DFT results

formula, space group, system, method, remark, result
monoclinic hafnium oxide, #14, Mg_Hf-S_O pair, DFT (r2SCAN), Mg_Hf–S_O(+6) may not be converged; the host may rearrange around S_O(+6); S_O(+6) may not be converged, E_bind for (Mg_Hf-S_O)⁺⁶ from Mg_Hf⁰ + S_O⁺⁶ (positive if bound) 3.51 eV
baddeleyite (zirconia), -, Ge_Zr-N_O pair, hybrid DFT (HSE06), the host may rearrange around Ge_Zr–N_O(+7); Ge_Zr–N_O(+7) may not be converged, E_bind for Fermi level at the host's own trapped hole's level (positive if bound) 1.65 eV